r2SCAN+rVV10 gives PbCl2-type BaBrCl (Pnma) an average on-site harmonic force constant for barium of 68 N/m, an average on-site harmonic force constant for bromine of 55 N/m and an average on-site harmonic force constant for chlorine of 36 N/m.

DFT-r2SCAN gives Gd<sub>2</sub>O<sub>6</sub>W (P2/c) an average on-site harmonic force constant for gadolinium of 218 N/m, an average on-site harmonic force constant for tungsten of 667 N/m and an average on-site harmonic force constant for oxygen of 216 N/m.

r2SCAN+rVV10 predicts that 1T-tantalum diselenide has an average on-site harmonic force constant for tantalum of 176 N/m and an average on-site harmonic force constant for selenium of 155 N/m.

r2SCAN+rVV10 gives LaAu3(CN)6·3H2O (P63/mcm) an average on-site harmonic force constant for lanthanum of 209 N/m, an average on-site harmonic force constant for gold of 194 N/m, an average on-site harmonic force constant for carbon of 722 N/m, an average on-site harmonic force constant for oxygen of 581 N/m, an average on-site harmonic force constant for nitrogen of 640 N/m and an average on-site harmonic force constant for hydrogen of 273 N/m.

DFT-r2SCAN predicts that As<sub>2</sub>MgO<sub>4</sub> (P4<sub>2</sub>/mbc) has an average on-site harmonic force constant for magnesium of 200 N/m, an average on-site harmonic force constant for arsenic of 369 N/m and an average on-site harmonic force constant for oxygen of 225 N/m.

DFT-r2SCAN gives Cu<sub>2</sub>HfS<sub>5</sub>Sr<sub>2</sub> (C2/m) an average on-site harmonic force constant for strontium of 72 N/m, an average on-site harmonic force constant for copper of 70 N/m, an average on-site harmonic force constant for hafnium of 138 N/m and an average on-site harmonic force constant for sulfur of 120 N/m.

DFT-r2SCAN predicts that orthorhombic palladium monogermanide has an average on-site harmonic force constant for palladium of 118 N/m and an average on-site harmonic force constant for germanium of 124 N/m.

r2SCAN+rVV10 predicts that Ca<sub>5</sub>Sb<sub>2</sub>Te<sub>2</sub> (Cmce) has an average on-site harmonic force constant for calcium of 63 N/m, an average on-site harmonic force constant for antimony of 96 N/m and an average on-site harmonic force constant for tellurium of 58 N/m.

r2SCAN+rVV10 predicts that FrLiPo (P4/nmm) has an average on-site harmonic force constant for francium of 26 N/m, an average on-site harmonic force constant for lithium of 25 N/m and an average on-site harmonic force constant for polonium of 46 N/m.

DFT-r2SCAN predicts that LiSr2Be(B2O5)(BO3) (P21/c) has an average on-site harmonic force constant for lithium of 87 N/m, an average on-site harmonic force constant for strontium of 115 N/m, an average on-site harmonic force constant for beryllium of 275 N/m, an average on-site harmonic force constant for boron of 647 N/m and an average on-site harmonic force constant for oxygen of 351 N/m.

DFT-r2SCAN predicts that Ba<sub>3</sub>HfO<sub>9</sub>Rh<sub>2</sub> (P-3m1) has an average on-site harmonic force constant for barium of 110 N/m, an average on-site harmonic force constant for rhodium of 429 N/m, an average on-site harmonic force constant for hafnium of 294 N/m and an average on-site harmonic force constant for oxygen of 149 N/m.

DFT-r2SCAN predicts that CuMg5O6 (C2/m) has an average on-site harmonic force constant for copper of 176 N/m, an average on-site harmonic force constant for magnesium of 188 N/m and an average on-site harmonic force constant for oxygen of 190 N/m.

DFT-r2SCAN predicts that NaHSeO<sub>4</sub> (sodium hydrogen selenate) (P2<sub>1</sub>/c) has an average on-site harmonic force constant for sodium of 45 N/m, an average on-site harmonic force constant for hydrogen of 222 N/m, an average on-site harmonic force constant for selenium of 969 N/m and an average on-site harmonic force constant for oxygen of 306 N/m.

DFT-r2SCAN gives Ca<sub>4</sub>CeN<sub>4</sub> (C2/m) an average on-site harmonic force constant for calcium of 125 N/m, an average on-site harmonic force constant for cerium of 215 N/m and an average on-site harmonic force constant for nitrogen of 105 N/m.

DFT-r2SCAN predicts that Ni<sub>5</sub>Sc (P6/mmm) has an average on-site harmonic force constant for scandium of 74 N/m and an average on-site harmonic force constant for nickel of 170 N/m.

r2SCAN+rVV10 predicts that CdHg<sub>3</sub>Te<sub>4</sub> (P-43m) has an average on-site harmonic force constant for mercury of 61 N/m, an average on-site harmonic force constant for cadmium of 75 N/m and an average on-site harmonic force constant for tellurium of 103 N/m.

r2SCAN+U predicts that wurtzite manganese monoxide has an average on-site harmonic force constant for manganese of 157 N/m and an average on-site harmonic force constant for oxygen of 165 N/m.

r2SCAN+rVV10 predicts that MnAsS4 (C2/m) has an average on-site harmonic force constant for manganese of 218 N/m, an average on-site harmonic force constant for arsenic of 155 N/m and an average on-site harmonic force constant for sulfur of 126 N/m.

DFT-r2SCAN predicts that Nd2Tc2O7 (Fd-3m) has an average on-site harmonic force constant for neodymium of 208 N/m, an average on-site harmonic force constant for technetium of 414 N/m and an average on-site harmonic force constant for oxygen of 190 N/m.

r2SCAN+rVV10 predicts that Br<sub>6</sub>Na<sub>2</sub>Tc (P2<sub>1</sub>/c) has an average on-site harmonic force constant for sodium of 22 N/m, an average on-site harmonic force constant for technetium of 229 N/m and an average on-site harmonic force constant for bromine of 72 N/m.

r2SCAN+rVV10 gives SnTe<sub>4</sub>Y<sub>4</sub> (C2/m) an average on-site harmonic force constant for yttrium of 98 N/m, an average on-site harmonic force constant for tin of 121 N/m and an average on-site harmonic force constant for tellurium of 84 N/m.

r2SCAN+U gives Ba<sub>3</sub>Co<sub>10</sub>O<sub>17</sub> (R-3m) an average on-site harmonic force constant for barium of 92 N/m, an average on-site harmonic force constant for cobalt of 355 N/m and an average on-site harmonic force constant for oxygen of 192 N/m.

DFT-r2SCAN gives ErFO<sub>3</sub>Se (P2<sub>1</sub>/c) an average on-site harmonic force constant for erbium of 236 N/m, an average on-site harmonic force constant for selenium of 548 N/m, an average on-site harmonic force constant for oxygen of 229 N/m and an average on-site harmonic force constant for fluorine of 121 N/m.

DFT-r2SCAN predicts that Ba<sub>3</sub>GeO<sub>5</sub> (P4/ncc) has an average on-site harmonic force constant for barium of 97 N/m, an average on-site harmonic force constant for germanium of 583 N/m and an average on-site harmonic force constant for oxygen of 163 N/m.